Computed values

1. monoclinic hafnium oxide, N–Sn complex (N_i–Sn_Hf), charge +2, spin 1/2, about C1 symmetry, nucleus: Hf with 7 O at 2.02 to 2.26 Å and 1 N at 2.94 Å, 2.94 Å from the atom with the most spin: PBEsol on HSE06 geometries (remark: the isotropic part lacks core polarization) isotropic ¹⁷⁷Hf hyperfine coupling a 28.8 MHz, axial ¹⁷⁷Hf hyperfine coupling b (A∥ = a + 2b) 1.80 MHz